Computed values

Compound & Symmetry & Case & Theory & Result & lab value \\
\hline
Ti$_{4}$Pt$_{3}$NiGe$_{4}$ & #38 & neutral Ge vacancy ($\mathrm{V_{Ge}}$) (next to 4 Pt), 24-atom host supercell & HSE06 hybrid DFT & theoretical max. energy gap near E$_{F}$ 0.436 eV; theoretical gap between the highest occupied and lowest unoccupied levels 0.131 eV & - \\
ordered Ga$_{0.8}$Al$_{0.2}$Sb(1 0 0) & #119 & 8.7-Å-thick slab & HISS & theoretical smallest direct gap 1.379 eV & Ga0.8Al0.2Sb (alloy, F-43m): band gap 0.94 eV (300 K, cast ingot, p-type 8.6e17 to 2.8e18 cm-3, optical) \\